DFT results

HSE06 ΔSCF on r2SCAN+rVV10 geometries gives a surface Ga atom (bonded to 5 O; 4.4 Å below the adsorbate-free surface's top heavy atom) beside intact adsorbed TiCl4 on amorphous InGaZnO₄ surface at a coverage of 6.9 OH per nm² (surface concentration Γ = 0.86 nm⁻²) (remark: its lab check passed, but had no case like this; one small patch, and a learned potential made the glass; the surface is metastable, as it has a lower form; its calibration, in a metal, may not carry over; a bond of the surface opens) a BE(Ga 2p3/2) relative to E_vac of the surface prior to adsorption (single-line experimental calibration) of 1122.28 eV.
r2SCAN + T-matrix and Boltzmann transport gives rhodium at a substitutional site in c-Si (+1 charge state, 1 × 10²⁰ defects per cm³, excluding phonon scattering by free carriers) (remark: this method missed its lab check on dopants that give free carriers) a thermal conductivity (lattice part, 200 K) of 108 W/m-K, a thermal conductivity (lattice part, 400 K) of 60.5 W/m-K and a thermal conductivity (lattice part, 600 K) of 43.0 W/m-K.
a collision-limit estimate on ωB97M-V//PBE0-D3(BJ) gives the gas-phase reaction AlF3(NMe3) → AlF3 + NMe3 (remark: not checked against measurements) a log10 of the upper-bound first-order rate constant (s⁻¹) in the high-pressure limit at 200 °C of -2.6, a log10 of the upper-bound first-order rate constant (s⁻¹) in the high-pressure limit at 300 °C of 1.0 and a log10 of the upper-bound first-order rate constant (s⁻¹) in the high-pressure limit at 400 °C of 3.6.
PBEsol ΔSCF on r2SCAN+rVV10 geometries gives a Si atom (in SiH3; bonded to 3 H, and to Si and Ti of the surface) of reacted Si2H6 (split into 2 × SiH3 (on Si and Ti)) on bare C54-phase TiSi₂(001) (surface concentration Γ = 0.64 nm⁻²) (remark: its lab check passed, but had no case like this; the thin slab distorts; the surface is metastable, as it has a lower form; other products may be lower) a Si 2p3/2 core-electron binding energy (CEBE) from EF on a scale anchored to one measured line of 100.07 eV and a ΔBE(Si 2p3/2) vs. the substrate peak of 0.91 eV.
LAK on r2SCAN geometries predicts that a Zn atom (bonded to 3 O at 1.89 to 1.92 Å) in a-In–Ga–Zn–O with cation ratio In:Ga:Zn = 5:1:6 (quenched sample no. 1, free of defects) (remark: such values missed their lab check; a learned potential made the glass) has an electric quadrupole interaction constant C_Q(⁶⁷Zn) of 51.0 MHz.
r2SCAN on r2SCAN+rVV10 geometries gives an N atom (bonded to 2 H and C, and to Ru of the surface) of intact adsorbed aniline on bare (0001)-oriented ruthenium surface (surface concentration Γ = 0.99 nm⁻²) a Bader charge on N in the ground state of -1.25 e, a final-state Bader charge of N, including the core-hole charge of -1.34 e and a number of electrons gained by the adsorbate on core-hole formation from Bader analysis, which overestimates the charge transfer of 0.70.
RPBE//rev-vdW-DF2 predicts that CH₂CCCHCHCHCO(a) → CH₂CCCHCHCH(a) + CO(a) on the rhodium (211) surface (remark: not checked against measurements) has a reaction energy E_rxn, non-interacting separate adsorbates of -0.75 eV.
scalar-relativistic r2SCAN predicts that an isolated pair of neutral O and Ar atoms (lowest electronic state found, classical scattering by the repulsive part of the potential, by centre-of-mass energy) (remark: not checked against measurements) has a diffusion cross section at 100 eV of 2.04 Å², a diffusion cross section at 300 eV of 1.21 Å², a diffusion cross section at 1000 eV of 0.528 Å² and a diffusion cross section at 3000 eV of 0.209 Å².
HSE06 on r2SCAN geometries predicts that an In atom (bonded to 6 O; 3.77 Å from the defect) at an O vacancy holding one H (charge +1; as H on metal; the missing O was bonded to 2 In, 1 Ga and 1 Zn; nearest metals Zn at 1.9 Å, In at 2.2 Å, Ga at 2.4 Å, In at 2.6 Å and Zn at 3.1 Å) in a-In–Ga–Zn–O with cation ratio In:Ga:Zn = 2:1:2 (remark: such values missed their lab check, which had only other elements; a learned potential made the glass; the sign means little, as η is near 1) has a C_Q (e²qQ/h) of ¹¹⁵In of -311 MHz.
r²SCAN predicts that the bcc Ta(110) / C11b MoSi2(110) junction (listed from the bottom up, matched at 7:3 surface cells, strained by up to 1.6%, each crystal's close-packed rows turned from the last one's by 6°) (remark: an idealized interface) has an interlayer spacing between the lower Ta and the upper MoSi₂ of 2.32 Å, a minimum Ta–Si distance across the lower Ta/upper MoSi₂ interface of 2.63 Å and a minimum Ta–Mo distance across the lower Ta/upper MoSi₂ interface of 2.73 Å.
r²SCAN gives an In atom (bonded to 5 O; 3.72 Å from the defect) at an O vacancy holding one H (charge +1; as H on metal; the missing O was bonded to 4 In; nearest metals In at 2.0 Å, In at 2.3 Å, In at 2.6 Å, In at 2.6 Å and In at 3.5 Å) in a-In–Ga–Zn–O with cation ratio In:Ga:Zn = 4:1:1 (remark: such values missed their lab check, which had only other elements; a learned potential made the glass) a C_Q (e²qQ/h) of ¹¹⁵In of -86 MHz and an electric-field-gradient (EFG) asymmetry η of 0.59.
As measured, GaAs (F-43m) has a defect level below the conduction band of 0.0058 eV (for Si, donor) and a defect level below the conduction band of 5.8 meV (for Si, shallow donor). HSE06 + a hydrogenic model with r2SCAN's band mass gives Si on Ga's site in zinc-blende GaAs (space group F-43m) (remark: spin-orbit coupling matters here, and is left out; not converged with the cell's size; this method missed its lab check) a (0/+1) level relative to the valence band maximum of 1.36 eV and a donor ionization energy (0/+1) of 0.00 eV.
HSE06 predicts that H interstitial defect in the vicinity of the monoclinic HfO₂(001)/a-SiO₂ interface (4.4 Å into the amorphous SiO2 from interface 2, bonded to 1 O at charge +1, bonded to 1 Si at charge -1, Fermi level at the VBM of monoclinic HfO2, against H2 molecules) (remark: one site in one model; its depth differs with its charge; not checked against measurements) has an E_form(q = +1) of -2.31 eV.
detailed balance with unit sticking on r2SCAN+rVV10//rev-vdW-DF2 gives C₂H₂ adsorbed on the Al/Sc-terminated Al₃Sc(111) surface (remark: the same calculation in rev-vdW-DF2 missed its lab check on binding energies) a common logarithm of the desorption rate coefficient k_des in s⁻¹ at 200 °C of -9.5, a common logarithm of the desorption rate coefficient k_des in s⁻¹ at 300 °C of -4.9 and a common logarithm of the desorption rate coefficient k_des in s⁻¹ at 400 °C of -1.7.
harmonic transition-state theory on optB88-vdW//rev-vdW-DF2 gives the reaction MoCp(CO)2(NO)* → MoCp(CO)(NO)* + CO* on Mo(110) precovered with 11.4 H per nm² (lateral cell area: 1.75 nm²) (remark: the same calculation in rev-vdW-DF2 missed its lab check on clean surfaces' barriers; the barrier may be too high, as the path starts above the reactants' lowest state; may be too fast, as any rise to the separated fragments isn't counted) a log10 of the unblocked reaction probability per gas-surface encounter at 300 °C (no blocking by the layer) of 0.0.
HSE06 ΔSCF on r2SCAN geometries predicts that nitrogen at a substitutional site neighboring silicon at a substitutional site in diamond-cubic Ge (at the measured lattice, charge -1, atom: Si with 1 N at 1.77 Å and 3 Ge at 2.40 to 2.50 Å, part of the defect) (remark: such values missed their lab check; one k-point can split like atoms by about 0.3 eV; the frozen core may make Si's shifts 10 to 20% too large) has a ΔEB(Si 2p) relative to Si_Ge (q = 0) of 0.49 eV.